First-principles data

At the r2SCAN meta-GGA level, LiReO$_{4}$ (#110) shows an energy of formation of -1.99 eV per atom. Measurements on LiReO4 (phase not stated) find a formation enthalpy of -1060.4 kJ/mol, or -1.8317 eV/atom (298.15 K).